the (11-20) RbLiRuF6 surface (P312, no. 149) (film thickness 10.6 Å) was studied in DFT (PBEsol), where its electron affinity equals 5.92 eV.
The (110) surface of K2NaIrH6 (Fm-3m) (11.3 Å film) was studied in DFT (LDA), where its electron affinity equals 2.44 eV.
A 2D slab of SrThBr6 (Pmma, no. 51) (N = 2 layers) was studied in r2SCAN+rVV10, where its electron affinity equals 4.12 eV.
the (100) ZrTaN3 surface (Pnma, no. 62) (film thickness 11.4 Å) was studied in HISS+SOC, where its electron affinity equals 4.97 eV.
the (010) Y2PtSi surface (Amm2, no. 38) (film thickness 4.0 Å) was studied in rev-vdW-DF2, where its electron affinity equals 2.39 eV.
The (001) surface of ZnO2 (Pa-3) (4.9 Å film) was studied in DFT (PBEsol), where its electron affinity equals 3.47 eV.
Within hybrid DFT (HSE06), a 2D slab of Pt3SeS5 (remark: doubtful) is found to have an electron affinity of 4.15 eV.
A sheet of Hf3S4SeTe (Cm) (2 layers) was studied in HSE06+D3, where its electron affinity equals 4.80 eV.
Within MGGAC, a film with its surfaces parallel to the (001) planes of Na2TiO3 (around 8 Å in thickness) is found to have an electron affinity of 1.34 eV.
Within DFT (r2SCAN), the (100) surface of RbBaBr3 (Pmmn) (9.8 Å film) is found to have an electron affinity of 1.74 eV.
the (11-20) HgZn4Te5 surface (R3m, no. 160) (film thickness 4.4 Å) was studied in DFT (r2SCAN), where its electron affinity equals 3.29 eV.
Within HISS, the (010) Mg2Zn2Se3Te surface (Cm, no. 8) (film thickness 10.4 Å) is found to have an electron affinity of 3.21 eV.
Within DFT (PBEsol), the (110) antifluorite Li2S surface (Fm-3m, no. 225) (film thickness 10.1 Å) is found to have an electron affinity of 2.04 eV.
Within HSEsol+SOC, the (100) SrB2C2 surface (P4/mbm, no. 127) (film thickness 13.5 Å) is found to have an electron affinity of 3.96 eV.
Within r2SCAN+rVV10, the (100) AgTaO3 surface (P4/mbm, no. 127) (film thickness 8.3 Å) is found to have an electron affinity of 3.93 eV.
A sheet of SnGeO3 (R-3) (1 layer) was studied in DFT (r2SCAN), where its electron affinity equals 1.67 eV.